Computed values

## Tl4HgS2 (100) in P-1, 3.9 Å film
vdW-DF-C09 results
electron affinity: 3.14 eV

## TaSrF7 (010) in P2_1/m, 7.2 Å film
MS-PBEl results
electron affinity: 3.23 eV

## ZnCsBr3 (001) in C2/m, 5.8 Å film
HSE results
electron affinity: 1.85 eV

## Tl2ZnF4 in I4/mmm, (100) surface, 6.2 Å film
GGA-PBEsol results
electron affinity: 3.02 eV

## AlLiRb2H6 (110) in Fm-3m, 11.3 Å film
r²SCAN results
electron affinity: 1.71 eV

## SnPbSTe (110) in P2_1/m, 11.0 Å film
HSE results
electron affinity: 3.31 eV

## SnGeSeTe (010) in Cc, 8.4 Å film
r²SCAN results
electron affinity: 4.07 eV

## HgCd2Te3 (010) in Imm2, 13.8 Å film
GGA-PBEsol results
electron affinity: 4.24 eV

## InCuSTe (010) in Cc, 8.2 Å film
HSE results
electron affinity: 3.81 eV

## Sb6S4Te5 in C2/m, sheet, 2 layers
r²SCAN results
electron affinity: 4.63 eV

## Li6S2Se in I4/mmm, (101) surface, 15.8 Å film
MGGAC results
electron affinity: 1.24 eV

## AlGa3PAs3 (11-20) in P3m1, 5.9 Å film
r2SCAN+D4 results
electron affinity: 4.47 eV